Crystal; Space group; Case; Theory; Result
Zr6ON2; Pnnm; -; r2SCAN meta-GGA; mean atomic volume 16 Å³/atom
ZnCr1.5Fe0.5O4; Fd-3m; random alloy; r2SCAN+U; formation enthalpy -2.1 eV atom⁻¹
triclinic HfNa₂Si₂O₇; P-1; Hf_Si, lattice site 2i, frac. coords [0.19, 0.56, 0.66]; r2SCAN with HSE06 band edges; "E_ZPL (electron capture, initial charge +1) 5.25 eV; relaxation energy E_rel (electron capture, initial charge +1) 1.59 eV; mean phonon energy ħω for electron capture at q = +1 59 meV; lower bound to the Huang-Rhys S factor for electron capture at a centre in charge state +1 27.2; classical barrier for nonradiative electron capture in the +1 charge state 2.10 eV; peak photon energy emitted if electron capture by the +1 charge state is radiative 3.66 eV"
trigonal Zr₆CO(0001); P-31c; a half-occupied layer of O termination above 3 Zr; r2SCAN meta-GGA; surface energy per unit area 1.8 J m⁻²
SrSn4; Cmcm; (010) surface, ending in half a plane of Sn over Sn; r2SCAN meta-GGA; outward shift δz of outer Sn atoms with respect to mid-slab -0.34 Å
tetragonal BeZn₃Te₄; I-42m; Al_Be; HSE06 hybrid DFT; "transition level ε(1+/1-) measured from the VBM 2.28 eV; transition level ε(1+/1-) measured down from the CBM 0.50 eV"
telluropalladinite (Pd₉Te₄); -; (110)-oriented surface, 3 Pd termination above Pd; r2SCAN meta-GGA; surface energy per unit area 0.7 J m⁻²
BaMg4Zn; Pmma; (100) surface, ending in Mg over BaMgZn; r2SCAN meta-GGA; work function Φ 3.1 eV
Nb2NiP; P21/m; (10-1) surface, ending in P over Nb; r2SCAN meta-GGA; surface energy per unit area 2.7 J m⁻²
monoclinic tantalum dioxide (TaO₂); P2₁/c; -; r2SCAN meta-GGA; nearest-neighbour Ta–O distance 1.95 Å
rhombohedral Sr₂OCN₂; R-3m; Hᵢ; HSE06 hybrid DFT; "transition level ε(1+/1-) measured from the VBM 3.01 eV; transition level ε(1+/1-) measured down from the CBM 1.91 eV"
orthorhombic FeC₆N₂H₄Br₂; Pmc2₁; -; r2SCAN+rVV10; "d_interlayer (bulk) 7.18 Å; closest atomic contact between neighboring layers 2.30 Å"